Computed values

At the r2SCAN molecular dynamics level, the recoil ejection of F from the surface of (100) surface of TiN, initially bare, where 8.4 N per nm² are each replaced by 3 F (PKA: outermost F with 1 F–Ti bond to the surface, E_PKA = 7.522 eV, direction: outward normal, cell: 0.71 nm², temperature: 0 K, one trajectory) (remark: the fragment may still share charge with the slab where its flight was stopped) shows an out-of-plane kinetic energy of the fluorine atom at 6.35 fs of 6.26 eV, an out-of-plane kinetic energy of the fluorine atom at 13.54 fs of 4.59 eV, an out-of-plane kinetic energy of the fluorine atom at 20.4 fs of 3.52 eV, an out-of-plane kinetic energy of the fluorine atom at 29.74 fs of 2.68 eV, an out-of-plane kinetic energy of the fluorine atom at 40.13 fs of 2.20 eV and an out-of-plane kinetic energy of the fluorine atom at 51.31 fs of 1.91 eV.